DFT results

When Sn5As6 (R3m, No. 160) (without spin polarization) is calculated with DFT (r2SCAN), the E_f is 0.00 eV atom⁻¹.